{"formula": "Au2PdIrBa8", "sg": "P2/m", "xc": "DFT (r2SCAN)", "d_NN(Ba–Ir) [Å]": 3.05, "d_NN(Ba–Pd) [Å]": 3.16, "d_NN(Ba–Au) [Å]": 3.26}
{"formula": "SnNi4Ca2Ge3", "sg": "P-4m2", "xc": "DFT (r2SCAN)", "d_NN(Ni–Ge) [Å]": 2.36, "d_NN(Ni–Sn) [Å]": 2.50, "d_NN(Ca–Ni) [Å]": 3.14}
{"formula": "Sn2KCs2F7", "sg": "C2/m", "xc": "DFT (r2SCAN)", "d_NN(Sn–F) [Å]": 2.05, "d_NN(Cs–F) [Å]": 2.84, "d_NN(K–F) [Å]": 2.95}
{"formula": "Fe4NiCuO8", "sg": "C2/m", "xc": "r²SCAN+U", "d_NN(Fe–O) [Å]": 1.87, "d_NN(Cu–O) [Å]": 1.98, "d_NN(Ni–O) [Å]": 2.05}